Sn segregated at the Σ7 (21-30)[0001] symmetric tilt grain boundary in hcp Ru, substitutional at a Ru site 1.1 Å from the GB plane, one solute per 0.61 nm²; r²SCAN (remark: this method missed its lab check); energy change on moving the solute from a substitutional site in bulk Ru to the segregation site -0.91 eV